Simulation summary

We ran PET-OMat-S (machine-learned potential) on MnRuAs$_2$P$_2$ in P2/m (1 + 1 superlattice) and found that its bulk modulus B is 166 GPa.

We ran DFT-PBEsol on NaSrSb in F$\bar{4}$3m and found that its bulk modulus B is 26 GPa.

We ran AFQMC on InCl in Fm-3m and found that its bulk modulus B is 26 GPa.

When MgZnO2 in P3m1 (2 + 2 superlattice) is calculated with PET-OMat-S+D3(BJ) (machine-learned potential), the bulk modulus B is 125 GPa.

We ran PET-MAD-S 1.6 (machine-learned potential) on ZrTiS2 in Pmma (1 + 1 superlattice) and found that its bulk modulus B is 124 GPa.

When LaBrClI in Pm (1 + 1 superlattice) is calculated with MACE-MPA-0 (machine-learned potential), the bulk modulus B is 23 GPa.

When Fe$_4$PtNi in P6/mmm is calculated with PET-OMat-S (machine-learned potential), the bulk modulus B is 332 GPa.

When LaCl$_2$I in P2$_1$/m is calculated with MACE-MPA-0 (machine-learned potential), the bulk modulus B is 27 GPa.

When NaAgCdS2 in P3m1 is calculated with DFT-PBEsol, the bulk modulus B is 38 GPa.

We ran PET-OMat-S (machine-learned potential) on LuHfMnNi$_2$ in Pmmm (1 + 1 superlattice) and found that its bulk modulus B is 107 GPa.

When WMoRu2 in P4/mmm is calculated with PET-OMat-S (machine-learned potential), the bulk modulus B is 275 GPa.

When Pt$_4$CoNi in P4/nmm (2 + 2 superlattice) is calculated with EAM (force field), the bulk modulus B is 244 GPa.

When Hf$_2$Cu$_2$SnSiP$_2$ in P$\bar{4}$m2 is calculated with PET-MAD-S 1.6 (machine-learned potential), the bulk modulus B is 130 GPa.

When YBiIn2O6 in P-3m1 (1 + 1 superlattice) is calculated with MACE-MPA-0 (machine-learned potential), the bulk modulus B is 137 GPa.

We ran DFT-HSE06 on In$_2$BrCl in P4/mmm (1 + 1 superlattice) and found that its bulk modulus B is 17 GPa.

We ran AFQMC on cubic strontium fluoride in Fm$\bar{3}$m and found that its bulk modulus B is 72 GPa. Measurements on it find a bulk modulus of 67 GPa.

When Ta$_4$MnP in P4/mcc is calculated with MACE-MPA-0 (machine-learned potential), the bulk modulus B is 279 GPa.

When Ta5V5Ru2 in Pmma (2 + 2 superlattice) is calculated with PET-MAD-S 1.6 (machine-learned potential), the bulk modulus B is 180 GPa.

When RbZnP in P6$_3$/mmc is calculated with optB88-vdW, the bulk modulus B is 34 GPa.

When WFePt$_2$ in P4/mmm is calculated with DFT-r2SCAN, the bulk modulus B is 253 GPa.

We ran PET-OMat-S (machine-learned potential) on Zr$_4$CuAs in P4/mcc and found that its bulk modulus B is 111 GPa.

We ran SevenNet-0 (machine-learned potential) on Pd$_2$Pt$_2$NiCu$_3$ in P4/mmm (2 + 2 superlattice) and found that its bulk modulus B is 190 GPa.

We ran DFT-r2SCAN on FrKAg2Te2 in P-3m1 and found that its bulk modulus B is 26 GPa.

We ran PET-OMat-S (machine-learned potential) on Zr$_2$Mn$_2$Co$_2$SnPb in P$\bar{4}$m2 (1 + 1 superlattice) (remark: not the ground state) and found that its bulk modulus B is 140 GPa.